Simulation summary

Compound  Case  Method  Remark  Electron affinity [eV]
Sb2SeTe2  sheet, +0.5% biaxial strain in its plane  DFT-PBE  doubtful  4.85
BiSb3Se6  sheet  DFT-PBEsol  -  4.98
germanium(II) selenide (GeSe)  nanosheet, biaxially strained in plane by +1.6%  HSE06@PBE  -  3.27
Mo2S3Se  sheet, -1.5% uniaxial strain along a shortest lattice vector  DFT-PBE  doubtful  3.86